Simulation summary

Calculations on monoclinic AlGa6InN8 (Cm) with r²SCAN yield a D_calc of 5.917 g/cc, a ⟨dNN⟩ of 1.941 Å, a cell length a of 21.72 Å, a b-axis length of 3.217 Å, a cell length c of 5.584 Å and a ∠(a, c) of the conventional cell of 104.9 deg.